Calculated properties

1. Hf2Nb2S7Te (Cm), As substituting for S (site 2 of 7), 1 in 14: r²SCAN+D3(BJ)-ATM+SOC (remark: doubtful: it includes the strain energy of another functional's geometry) substitution energy 1.8 eV
2. GaIn4Mg2 (P1, No. 1), In-site Zn (site 8 of 8), 1 of 16 replaced: r²SCAN+rVV10 (remark: doubtful: it includes the strain energy of another functional's geometry) substitution energy 0.3 eV
3. Hf3S3Se2Te (P3m1, No. 156), Te-site Bi, 1 of 4 replaced: HSE06+D3(BJ) substitution energy 1.5 eV
4. wolframite-type indium orthotantalate, In-site Nb, 1 of 4 replaced: GGA-PBEsol substitution energy -0.7 eV
5. Al2AgSc2 (P4/mbm, No. 127), Ag-site Pt, 1 of 6 replaced: GGA-PBEsol substitution energy -1.8 eV
6. HgCu2GeS2Te2 (Fmm2, No. 42), Cu-site Zn, 1 of 8 replaced: GGA-PBEsol substitution energy -0.2 eV
7. Zn2Sr (P6/mmm, No. 191), Zn-site In, 1 of 24 replaced: HSE substitution energy -0.4 eV
8. IrCo7Si8 (R3), Mn substituting for Co (site 3 of 3), 1 in 14: GGA-PBEsol substitution energy 0.6 eV
9. YB6 (Pm-3m), Sn substituting for Y, 1 in 8: LDA (remark: doubtful: it includes the strain energy of another functional's geometry) substitution energy 4.6 eV
10. A15 W3Si, Si-site Zn, 1 of 8 replaced: HSE substitution energy 0.8 eV
11. Ge4Si3 (Cm), In substituting for Ge (site 6 of 8), 1 in 24: GGA-PBEsol (remark: doubtful) substitution energy 0.8 eV
12. AlB2-type titanium diboride, Ti-site Bi, 1 of 8 replaced: MACE-MPA-0 (machine-learned potential) substitution energy 8.5 eV
13. SrAl4O7 (C2/c), Ca substituting for Sr, 1 in 4: N12 (remark: doubtful: it includes the strain energy of another functional's geometry) substitution energy 0.1 eV
14. thortveitite (Sc2Si2O7) (C2/m), Ta substituting for Sc, 1 in 6: r²SCAN+rVV10 (remark: doubtful: it includes the strain energy of another functional's geometry) substitution energy 5.6 eV
15. Rh4SiP (R-3m), C substituting for P, 1 in 4: HSE substitution energy 4.7 eV
16. CoMn3 (P6_3/mmc, No. 194), Mn-site Fe, 1 of 18 replaced: GGA-PBEsol substitution energy 0.0 eV
17. Ga7P2Sb5 (Cm, No. 8), Ga-site Sn (site 1 of 7), 1 of 21 replaced: GGA-PBEsol substitution energy 1.0 eV
18. TiZr3N (R-3m, No. 166), Ti-site Fe, 1 of 7 replaced: r²SCAN (remark: doubtful: the cells may be in different spin or electronic states, so their differences needn't come from the stated change) substitution energy 0.3 eV
19. Cd2SeTe (P3m1, No. 156), Te-site I, 1 of 9 replaced: LDA (remark: doubtful: it includes the strain energy of another functional's geometry) substitution energy 0.1 eV
20. Ca2YCu2 (P4/mbm), Co substituting for Cu, 1 in 12: HSE (remark: doubtful) substitution energy 1.6 eV
21. RuWB4 (P-6m2, No. 187), W-site Mo, 1 of 4 replaced: mBEEF (remark: doubtful: it includes the strain energy of another functional's geometry) substitution energy -0.1 eV
22. Hf3Zr2Se6Te4 (P3m1), Ta substituting for Zr (site 1 of 2), 1 in 6: PET-OMat-S (machine-learned potential) (remark: doubtful: it includes the strain energy of another functional's geometry) substitution energy 1.8 eV
23. Mg2Pd3Sn2 (R3m), Cd substituting for Pd (site 2 of 3), 1 in 12: optB86b-vdW (remark: doubtful: it includes the strain energy of another functional's geometry) substitution energy 1.9 eV
24. ZnHg2Te3 (I-4m2, No. 119), Te-site Bi (next to 4 Hg), 1 of 15 replaced: N12 substitution energy 1.4 eV
25. spinel GeCu2O4, Cu-site Ir, 1 of 8 replaced: PET-OMat-S (machine-learned potential) substitution energy 1.9 eV
26. Pt2ZrS3Se3 (P3m1, No. 156), Se-site As (site 2 of 3), 1 of 12 replaced: optB88-vdW (remark: doubtful: it includes the strain energy of another functional's geometry) substitution energy 0.7 eV
27. Al3La9N2 (P-3m1, No. 164), Al-site Cd (site 2 of 2), 1 of 6 replaced: HSE (remark: doubtful: it includes the strain energy of another functional's geometry) substitution energy 0.2 eV
28. HgIn4SeTe2 (P2/m, No. 10), Hg-site Sb, 1 of 4 replaced: HSE substitution energy -0.2 eV
29. Al4IrRh (P4/mmm, No. 123), Rh-site Ni, 1 of 4 replaced: MACE-MPA-0 (machine-learned potential) substitution energy 0.9 eV
30. distrontium stannate (Sr2SnO4) (P4_2/ncm, No. 138), Sr-site K, 1 of 8 replaced: SevenNet-l3i5+D3(BJ) (machine-learned potential) substitution energy 4.0 eV
31. PtLa4SeS2 (P2/m, No. 10), S-site P (site 1 of 2), 1 of 8 replaced: r²SCAN substitution energy 1.2 eV
32. Zn8Pd4La (C2/m, No. 12), Zn-site Ga (14-fold site), 1 of 16 replaced: r²SCAN substitution energy -0.3 eV